First-principles data

crystal	case	method	remark	result
bare θ-TaN(0001), ending in Ta	C atom (in C4H12NSi; bonded to 3 H and Si, and to Ta of the surface) of reacted SiMe3(NMe2) (split into C4H12NSi (on Ta), CH2 (on Ta) and H (on Ta)), coverage 1.12 per nm²	r²SCAN ΔSCF on r²SCAN+rVV10 geometries	not checked against measurements; the surface is metastable, as it has a lower form; other products may be lower	core-level C 1s binding-energy shift (relative to C bonded to 3 H and Si in gaseous SiMe3(NMe2), after adding the adsorbate-free surface's work function) -0.66 eV; initial-state term of the carbon 1s core-level shift (CLS) after adding the adsorbate-free surface's work function, taking carbon bonded to 3 H and Si in an isolated (CH₃)₃SiN(CH₃)₂ molecule as zero 2.23 eV; C 1s binding energy shift due to final-state screening (reference: carbon attached to 3 H and one Si in an isolated SiMe3(NMe2) molecule, after addition of the work function of the surface without adsorbate) -2.89 eV
bare β-Ga2O3(010)	Al atom (in AlCl2; bonded to 2 Cl, and to 2 O of the surface) of reacted AlCl3 (split into AlCl2 (on Ga and O) and Cl (on Ga)), coverage 0.73 per nm²	r²SCAN ΔSCF on r²SCAN+rVV10 geometries	its lab check passed, but had no case like this; the surface is metastable, as it has a lower form; its calibration, in a metal, may not carry over; other products may be lower	E_B(Al 2p3/2) (adsorbate-free surface E_vac = 0, calibrated to one experimental line) 80.84 eV
interstitial-type O defect near the boundary of non-crystalline ZrO2 on non-crystalline SiO2	located 0.4 Å inside the amorphous ZrO2 layer from interface 1, coordinated by 1 O + 1 Zr at charge +2 and by 1 Si + 1 Zr at charge -2	DFT (r2SCAN)	one site in one model; includes a wider rearrangement of the stack; not converged with the cell's size; the same calculation in HSE06 missed its lab check	U_eff (q = +1) 0.80 eV; U_eff (q = 0) 0.09 eV; U_eff (q = -1) -0.24 eV
bare Mo(110)	band of the Mo-C stretch of C bonded to three Mo and O (one mode per cell) at the reacting site after the step Ru(dmbd)(CO)3 → Ru(dmbd)(CO)2* + CO* (dmbd = 2,3-dimethylbutadiene), 1.1 nm² cell	r²SCAN+rVV10	not checked against measurements; the product may have lower forms	IR intensity per cell with the field normal to the surface 0.2 km/mol
h-boron nitride	N_B-O_N complex, at the measured lattice, charge 0, Cs symmetry, atom: the defect's N, with 2 N as neighbours	DFT (r2SCAN)	-	highest single-atom vibrational wavenumber with all other atoms frozen 802 cm-1; middle principal Einstein frequency of the atom with the rest of the lattice held fixed 778 cm-1; single-atom vibrational frequency in the softest direction with all other atoms frozen 446 cm-1
amorphous InGaZnO4	O atom (bonded to 1 In, 1 Ga and 1 Zn; 2.66 Å from the defect) at an O vacancy (charge +2; the missing O was bonded to 1 In and 2 Zn; nearest metals Zn at 2.0 Å, In at 2.2 Å, Zn at 2.4 Å, Ga at 2.7 Å and Ga at 2.7 Å)	LAK on r²SCAN geometries	such values missed their lab check; a learned potential made the glass	C_Q(¹⁷O) 5.41 MHz
α-aluminum(III) oxide	N_O-Zr_Al complex, C1 geometry, q = 0	PBEsol at r²SCAN's lattice	-	interatomic distance d_N–Al from the defect N, averaged over 2 adjacent Al atoms 1.863 Å
amorphous ternary oxide containing gallium and zinc in a mole ratio of 1 to 2	O atom (bonded to 4 Zn; 2.87 Å from the defect) at an O vacancy (charge 0; the missing O was bonded to 4 Zn; nearest metals Zn at 1.4 Å, Zn at 1.4 Å, Zn at 1.7 Å, Zn at 3.1 Å and Zn at 3.4 Å)	HSE06 on r²SCAN geometries	such values missed their lab check; a learned potential made the glass	C_Q(¹⁷O) 1.96 MHz
hydroxylated monoclinic HfO2(-111), with 2.3 terminal OH and 2.3 bridging OH per nm²	C atom (in C9H23HfN3; bonded to 2 H, N and C; one of 2 alike) of the adsorbed product of the step O-Hf(NEtMe)3* + O → O-Hf(NEtMe)2(NMeCHMe)* + OH (earlier: Hf(NEtMe)4 binds at O-H and loses NEtMe as HNEtMe), coverage 0.76 per nm²	PBEsol ΔSCF on r²SCAN+rVV10 geometries	not checked against measurements; the product may have lower forms	C 1s core-level shift with respect to C bound to 2 H, N and C in gaseous TEMAH -0.48 eV
reactant complex of the gas-phase silylation MoO2(acac)2 + SiH2Cl2 → MoO2(SiHCl2)(acac) + Hacac	singlet; Hacac: acetylacetone (enol), acac: acetylacetonate	ωB97M-V//ωB97X-D3(BJ)	not checked against measurements	enthalpy change from the free reactants at 298 K -28.4 kJ/mol
NO adsorbed on the (0001) surface of ruthenium precovered with 1.3 hfac per nm²	1.59 nm² cell, hfac: hexafluoroacetylacetonate	optB88-vdW//rev-vdW-DF2	the same calculation in rev-vdW-DF2 missed its lab check on clean surfaces	E_ads (negative if bound) -2.86 eV
chd adsorbed on Ir(111) precovered with 2.5 Me-amd per nm²	1.61 nm² cell, Me-amd: N,N'-dimethylacetamidinate, chd: 1,3-cyclohexadiene	RPBE//rev-vdW-DF2	the same calculation in rev-vdW-DF2 missed its lab check on clean surfaces; the clean surface's cell may differ in width	ΔE_ads relative to the clean surface (positive = weaker adsorption) 1.77 eV